Zr3Cu4Si2 (P-62m), (11-21) surface / r²SCAN / surface energy 1.95 J/m²
Ag2AlBS4 (I-4), (103) surface / r²SCAN+rVV10 / surface energy 0.78 J/m²
IrSi (iridium monosilicide) (P2_13), (110) surface / r²SCAN / surface energy 1.61 J/m²
Ca2InSbN4 (Pmn2_1), (230) surface / r²SCAN / surface energy 0.83 J/m²
ScHf5Si4 (Amm2), (001) surface / r²SCAN / surface energy 2.18 J/m²
AgMn3Cl8 (C2/m), (11-1) surface / r²SCAN+rVV10 / surface energy 0.22 J/m²
Ag2Se (P212121), (012) surface / r²SCAN (remark: perhaps lowered by a distortion) / surface energy 0.35 J/m²
Mo3Zn2N (P4132), (111) surface / r²SCAN / surface energy 2.26 J/m²
Hf3ZrO8 (I-42m), (102) surface / r²SCAN / surface energy 1.84 J/m²
Ca2Au7Al3 (P2/m), (101) surface / r²SCAN / surface energy 0.97 J/m²
D023 hafnium trialuminide (I4/mmm), (112) surface / r²SCAN / surface energy 1.68 J/m²
LaB2C2 (P4/mbm), (001) surface / GGA-PBEsol / surface energy 1.55 J/m²
ScNiP (Pnma), (100) surface, spin-paired calculation / r²SCAN / surface energy 2.00 J/m²
Nb5Si3 (pentaniobium trisilicide) (I4/mcm), (211) surface / r²SCAN / surface energy 2.45 J/m²
Tl2PbZrSe4 (C2/c), (100) surface / r²SCAN+rVV10 (remark: may be polar) / surface energy 0.71 J/m²
cinnabar-type mercuric selenide, (10-12) surface / r²SCAN / surface energy 0.19 J/m²